First-principles data

Calculations on monoclinic Ga5InP6 (No. 8) with PBEsol (remark: doubtful: it includes the strain energy of another functional's geometry) yield an E_form of -0.35 eV/atom.
Calculations on tetragonal BST50 (BaSrTi2O6) (No. 99) (under biaxial strain of +3% in the (001) plane) with PBEsol (remark: doubtful) yield a hole eff. mass (directional harmonic avg.) of 1.187 m0.
Calculations on rock-salt europium monoxide (uniaxially strained by +1% along [111], zero transverse strain) with PBE yield a nearest-neighbor distance averaged over all atoms of 2.537 Å, a shortest center-to-vertex distance in the Eu coordination polyhedron of 2.537 Å and a distance from Eu to its farthest first-shell neighbor of 2.537 Å.
With PET-MAD-S 1.6 (machine-learned potential), we obtain for ScGaAl2S6 (R3) a C44 of 37.76 GPa, a Poisson's ratio from the Hill-averaged bulk and shear moduli of 0.317, a longitudinal acoustic velocity (polycrystalline average) of 6.714 km s⁻¹, a shear sound speed (polycrystalline) of 3.477 km s⁻¹ and a ΘD (elastic) of 438.1 K.